CuAuHg (F-43m) | r2SCAN+rVV10 | net moment: 0.00 μB/atom
LiLuF4 (LuLF) (P21/c) | DFT-r2SCAN | net moment: 0.00 μB/atom
Hg2WO4 (mercury(I) tungstate) (Pc) | DFT-HSE06 | net moment: 0.00 μB/atom
BeS2 (Pa-3) | DFT-r2SCAN | net moment: 0.00 μB/atom
Cu2SiC2O2F6 (P-3) | r2SCAN+U+rVV10 | net moment: 0.00 μB/atom
LaTe (lanthanum monotelluride) (P63/mmc) | r2SCAN+rVV10 | net moment: 0.00 μB/atom
ordered In0.25Al0.75N (P63mc) | DFT-HSE06 | net moment: 0.00 μB/atom
SnTe2S8O18F6 (P-1) | HSE06+D3 | net moment: 0.00 μB/atom
ordered PtGe0.75Si0.25Te (R3) | r2SCAN+rVV10 | net moment: 0.00 μB/atom
AgIn6Se7 (R-3) | DFT-PBEsol | net moment: 0.00 μB/atom
ordered In2.5Al0.5I4 (F-43m) | r2SCAN+rVV10 | net moment: 0.00 μB/atom
Cd2HfNbO6 (R-3) | DFT-HSE06 | net moment: 0.00 μB/atom
BaCa8Pd (P-31m) | DFT-r2SCAN | net moment: 0.12 μB/atom
PtI2 (platinum diiodide) (Pnnm) | DFT-r2SCAN | net moment: 0.00 μB/atom
Zn3GeP2Se2 (P-4m2) | r2SCAN+rVV10 | net moment: 0.00 μB/atom
cubic lanthanum(III) oxide | DFT-HSE06 | net moment: 0.00 μB/atom
Sc4HO3 (Pm-3m) | DFT-r2SCAN | net moment: 0.14 μB/atom
K3SrSi8 (P6/mmm) | DFT-r2SCAN | net moment: 0.00 μB/atom
NaPrSnSe3 (C2) | r2SCAN+rVV10 (remark: 4f moments left out) | net moment: 0.00 μB/atom
HfTiMoC3 (R-3m) | DFT-r2SCAN | net moment: 0.00 μB/atom
Ti2TaB4 (Imm2) | DFT-r2SCAN | net moment: 0.00 μB/atom
Sr3Be4Si4B4O21 (P21) | DFT-r2SCAN | net moment: 0.00 μB/atom
ScHf4MoTc2O (P4/mmm) | DFT-r2SCAN | net moment: 0.00 μB/atom
ordered W0.75Mo0.25Os (P-6m2) | DFT-r2SCAN | net moment: 0.00 μB/atom